{"formula": "S₇SeSn₄", "sg": "R3m", "case": "Ga substitutional on Sn (next to 6 S), 1 out of 8", "xc": "PBE", "substitution energy E_sub [eV]": 0.77}
{"formula": "Al₂Th", "sg": "Fd-3m", "case": "Zn substitutional on Al, 1 out of 16", "xc": "r2SCAN+rVV10", "substitution energy E_sub [eV]": 0.30}